Formula & Space group & System & Functional & Result \\
\hline
La$_3$YO$_6$ & R$\bar{3}$ & temperature: 300 & DFT (r2SCAN) & lattice thermal conductivity along the most conductive direction at 300 K (BTE, r2SCAN) 7.58 W/m-K; Tr(κ$_L$)/3 of the isotopically pure material at 300 K (BTE, r2SCAN functional) 7.23 W/m-K; Γ$_{4ph}$/Γ$_{total}$ of heat-carrying phonons at 300 K (r2SCAN, BTE) 2.8 %; mean free path above which phonons carry half of the heat at 300 K (Boltzmann transport, r²SCAN) 87.2 nm; BTE-calculated LTC along the a axis at 300 K using r2SCAN 7.58 W/m-K; phonon thermal conductivity along b at 300 K from r²SCAN Boltzmann transport calculations 7.58 W/m-K \\
AlSiTe3 & P-31m & - & r2SCAN+rVV10 & lattice thermal conductivity along the most conductive direction at 300 K (BTE, r2SCAN) 6.53 W/m-K \\
BeAu2SiTe4 & I-4 & - & r2SCAN+rVV10 & lattice thermal conductivity along the most conductive direction at 300 K (BTE, r2SCAN) 0.43 W/m-K \\
Mg$_2$CdZn$_2$Te$_5$ & C2 & temperature: 300 & r2SCAN+rVV10 & lattice thermal conductivity along the most conductive direction at 300 K (BTE, r2SCAN) 6.61 W/m-K; Tr(κ$_L$)/3 of the isotopically pure material at 300 K (BTE, r2SCAN functional) 6.48 W/m-K; Γ$_{4ph}$/Γ$_{total}$ of heat-carrying phonons at 300 K (r2SCAN, BTE) 17.3 %; mean free path above which phonons carry half of the heat at 300 K (Boltzmann transport, r²SCAN) 246.6 nm; BTE-calculated LTC along the a axis at 300 K using r2SCAN 6.49 W/m-K; phonon thermal conductivity along b at 300 K from r²SCAN Boltzmann transport calculations 6.08 W/m-K \\